Computed values

The reaction Sn-O-H* + TiCl4 → Sn-O-TiCl3* + HCl (next cycle's ligand exchange; following O-H* + SnCl4 → O-SnCl3* + HCl and then O-SnCl3* + H2O → O-SnCl2(OH)* + HCl and then O-SnCl2(OH)* + H2O → O-SnCl(OH)2* + HCl and then O-SnCl(OH)2* + H2O → O-Sn(OH)3* + HCl; the grafted Sn is bonded to one O and one OH of the surface) on α-cristobalite SiO2(101) surface with 4.9 single silanol groups/nm² (lateral cell size 1.63 nm²) was studied in r2SCAN+rVV10 (remark: the starting surface has a lower form), where its vibrational zero-point contribution to the energy barrier from the adsorbed state equals -0.07 eV, its ΔZPE (separated reactants → transition state) equals -0.02 eV, its ΔE_ZPE for reactant adsorption before reaction equals 0.05 eV and its change in zero-point energy from isolated reactants to isolated products equals -0.10 eV. The etch step (*Ge)2(*GeH)GeF + H2O(g) → (*Ge)2GeF(OH) + *GeH2 (H2O breaking the Ge-Ge dimer bond) on Ge(100)-(2×1):H with one H per dimer atom (1.28 nm² slab model) was studied in r2SCAN+rVV10, where its zero-point energy term ΔZPE in the reaction barrier from the adsorbed state equals 0.00 eV and its ΔZPE_ads (before reaction) equals 0.06 eV.